First-principles data

Within r2SCAN+rVV10, a c-HfO2 (100) slab in vacuum (Fm-3m, 6 cation layers) (bare, held to its symmetry) (remark: not checked against measurements; keeps its phase only while its symmetry is held; the k-mesh can miss a band edge) is found to have an ionisation energy (mean of both faces) of 6.88 eV, an electron affinity (mean of both faces) of 4.36 eV and a calculated band gap (counting any surface states) of 2.52 eV.

Within r2SCAN+rVV10, a free-standing (110) film of 8 cation layers cut from tetragonal (P42/nmc) Hf0.5Zr0.5O2 (indexed on a 3.6 × 3.6 × 5.2 Å cell, Hf and Zr in alternate planes, with 2 × (O replaced by 2 F) on each face per 26 Å² cell) (remark: the same calculation in HSE06 missed its lab check; it may have no barrier to the lower form; only metastable; the k-mesh can miss a band edge) is found to have an ionisation energy (from the bulk band edge, face with the higher vacuum level) of 8.27 eV and an ionisation energy (from the bulk band edge, face with the lower vacuum level) of 8.20 eV.

Within one-shot HSE06 on r2SCAN+rVV10 orbitals and geometries, a freestanding ZrO2 membrane with (010) faces and 6 cation layers, derived from the antipolar orthorhombic Pbca polymorph (indexed on a 10.1 × 5.3 × 5.1 Å cell, at -3% biaxial strain, bare) (remark: not checked against measurements; the k-mesh can miss a band edge) is found to have an ionisation energy (mean of both faces) of 8.62 eV, an electron affinity (mean of both faces) of 3.28 eV and a calculated band gap (counting any surface states) of 5.34 eV.